We ran r²SCAN with spin–orbit coupling on CsNaMg2Bi2 (P4mm) and found that its valence spin splitting is 0.00 meV, its conduction spin splitting is 10 meV and its conduction spin splitting coefficient α is 0.75 eV Å.
We ran r²SCAN with spin–orbit coupling on triclinic C22H18Cl2N2Pd (P-1) and found that its valence spin splitting is 0.00 meV, its valence spin splitting coefficient α is 0.00 eV Å, its conduction spin splitting is 0.00 meV and its conduction spin splitting coefficient α is 0.00 eV Å.
We ran r²SCAN with spin–orbit coupling on monoclinic Hf1 O7 Si2 Tl2 (P21/m) and found that its valence spin splitting is 0.00 meV, its valence spin splitting coefficient α is 0.00 eV Å, its conduction spin splitting is 0.00 meV and its conduction spin splitting coefficient α is 0.00 eV Å.
When triclinic C20H17GeN (P-1) is calculated with r²SCAN with spin–orbit coupling, the valence spin splitting is 0.00 meV, the valence spin splitting coefficient α is 0.00 eV Å, the conduction spin splitting is 0.00 meV and the conduction spin splitting coefficient α is 0.00 eV Å.
We ran r²SCAN with spin–orbit coupling on rhombohedral As1 Sb1 Se1 Sn1 (R3m) and found that its valence spin splitting is 20 meV, its valence spin splitting coefficient α is 0.19 eV Å and its conduction spin splitting is 61 meV.
When BaHf2O5 (C2/m) is calculated with r²SCAN with spin–orbit coupling, the valence spin splitting is 0.00 meV, the valence spin splitting coefficient α is 0.00 eV Å, the conduction spin splitting is 0.00 meV and the conduction spin splitting coefficient α is 0.00 eV Å.
When monoclinic Ag5 La1 S4 (C2/m) is calculated with r²SCAN with spin–orbit coupling, the valence spin splitting is 0.00 meV, the valence spin splitting coefficient α is 0.00 eV Å, the conduction spin splitting is 0.00 meV and the conduction spin splitting coefficient α is 0.00 eV Å.
We ran r²SCAN with spin–orbit coupling on trigonal Cs1 F6 Pb1 Tl1 (P312) and found that its valence spin splitting is 1 meV and its conduction spin splitting is 88 meV.
When RbAlP2Se7 (C2) is calculated with r²SCAN with spin–orbit coupling, the valence spin splitting is 5 meV, the valence spin splitting coefficient α is 0.21 eV Å, the conduction spin splitting is 14 meV and the conduction spin splitting coefficient α is 0.32 eV Å.
When tetragonal Cl5 F1 Sn1 Tl2 (I4mm) is calculated with r²SCAN with spin–orbit coupling, the valence spin splitting is 0.00 meV and the conduction spin splitting is 0.00 meV.
We ran r²SCAN with spin–orbit coupling on monoclinic Be2 K2 O5 Rb4 (C2/m) and found that its valence spin splitting is 0.00 meV, its valence spin splitting coefficient α is 0.00 eV Å, its conduction spin splitting is 0.00 meV and its conduction spin splitting coefficient α is 0.00 eV Å.
When rhombohedral Na3 S8 Sc3 Te1 (R-3m) is calculated with r²SCAN with spin–orbit coupling, the valence spin splitting is 0.00 meV, the valence spin splitting coefficient α is 0.00 eV Å, the conduction spin splitting is 0.00 meV and the conduction spin splitting coefficient α is 0.00 eV Å.